DFT results

diamond cubic Si (Fd-3m), Sn on Si's site next to interstitial Co, charge +1, spin 1, about C2v symmetry, nucleus: Si with 4 Si at 2.36 to 2.39 Å and 1 Co at 2.70 Å, 2.7 Å from the atom with the most spin by HSE06 (remark: the isotropic part lacks core polarization) => ²⁹Si isotropic hyperfine coupling constant -5.71 MHz, axial component b of the ²⁹Si hyperfine tensor (A∥ = a + 2b) 0.64 MHz
4H-SiC, scandium dopant on a silicon site complexed with a phosphorus dopant on a silicon site (Sc<sub>Si</sub>–P<sub>Si</sub>), 4H polytype, charge +1, spin 1/2, on the quasi-cubic site of Si and the quasi-cubic site of Si, about C1 symmetry, nucleus: Si with 4 C at 1.86 to 1.88 Å, 1.86 Å from the atom with the most spin by DD-PBE0 on HSE06 geometries (remark: the isotropic part lacks core polarization) => ²⁹Si isotropic hyperfine coupling constant 24.2 MHz, axial component b of the ²⁹Si hyperfine tensor (A∥ = a + 2b) -1.18 MHz
β-Si<sub>3</sub>N<sub>4</sub>, vanadium dopant on a silicon site, charge -1, spin 1, about Cs symmetry, nucleus: Si with 4 N at 1.68 to 1.75 Å, 2.95 Å from the atom with the most spin by DD-PBE0 on HSE06 geometries (remark: the isotropic part lacks core polarization) => ²⁹Si isotropic hyperfine coupling constant -12.2 MHz, axial component b of the ²⁹Si hyperfine tensor (A∥ = a + 2b) -0.79 MHz
zinc-blende Si<sub>0.5</sub>Ge<sub>0.5</sub>, interstitial zinc atom (Zn<sub>i</sub>), an ordered alloy, charge +1, spin 1/2, about Td symmetry, nucleus: Si with 4 Ge at 2.40 Å, 7.22 Å from the atom with the most spin, mean of 4 alike by r2SCAN on HSE06 geometries (remark: the isotropic part lacks core polarization) => ²⁹Si isotropic hyperfine coupling constant -4.98 MHz, axial component b of the ²⁹Si hyperfine tensor (A∥ = a + 2b) 0.00 MHz
zircon-type HfSiO<sub>4</sub>, hafnium vacancy defect complexed with a titanium dopant on a hafnium site (Vac<sub>Hf</sub>–Ti<sub>Hf</sub>), charge -1, spin 1/2, about C1 symmetry, nucleus: Si with 4 O at 1.58 to 1.66 Å, 3.21 Å from the atom with the most spin by HSE06 (remark: this charge is never the stable one; the isotropic part lacks core polarization) => ²⁹Si isotropic hyperfine coupling constant 1.14 MHz, axial component b of the ²⁹Si hyperfine tensor (A∥ = a + 2b) -0.37 MHz
sinoite (Si<sub>2</sub>N<sub>2</sub>O), aluminum dopant on a silicon site complexed with an aluminum dopant on a silicon site (Al<sub>Si</sub>–Al<sub>Si</sub>), charge +1, spin 3/2, about C1 symmetry, nucleus: Si with 1 O at 1.61 Å and 3 N at 1.71 to 1.74 Å, 1.74 Å from the atom with the most spin, mean of 2 alike by r2SCAN on HSE06 geometries (remark: the isotropic part lacks core polarization) => ²⁹Si isotropic hyperfine coupling constant 9.04 MHz, axial component b of the ²⁹Si hyperfine tensor (A∥ = a + 2b) 0.20 MHz
alpha-quartz SiO<sub>2</sub>, sulfur dopant on an oxygen site complexed with a hafnium dopant on a silicon site (S<sub>O</sub>–Hf<sub>Si</sub>), charge -1, spin 1/2, about C1 symmetry, nucleus: Si with 3 O at 1.64 to 1.66 Å and 1 S at 2.06 Å, 3.03 Å from the atom with the most spin by HSE06 (remark: this charge is never the stable one; the isotropic part lacks core polarization) => ²⁹Si isotropic hyperfine coupling constant -34.3 MHz, axial component b of the ²⁹Si hyperfine tensor (A∥ = a + 2b) -13.2 MHz